Within DFT-r2SCAN, La3IrZn3 (space group C2/m) is found to have a number of electrons in occupied 5d states per La atom of 2.5, a mean energy of the filled lanthanum 5d states measured from the Fermi level of -1.80 eV, a number of electrons in occupied 4f states per La atom of 0.2, a mean energy of the filled lanthanum 4f states measured from the Fermi level of -1.45 eV, a number of electrons in occupied 5d states per Ir atom of 8.2 and a mean energy of the filled iridium 5d states measured from the Fermi level of -2.56 eV.